tetragonal SeO2(100) grown on orthorhombic MgGeN2(010); r2SCAN+rVV10 with HSE06 band edges; valence offset (film less substrate) -2.49 eV; conduction offset (film less substrate) -1.64 eV
cubic BeS(110)/cubic BaTe(100); r2SCAN+rVV10; work of separation 0.544 J/m²; shortest distance across 2.61 Å; interface dipole 1.07 eV
orthorhombic V3B4(112)/hexagonal Ru(10-10); r2SCAN+rVV10; work of separation 4.92 J/m²; shortest distance across 1.97 Å; contact potential -0.124 eV
cubic TmAu(110)/cubic CdSe(110); r2SCAN+rVV10 (remark: this method failed a lab check: work of separation); work of separation 1.52 J/m²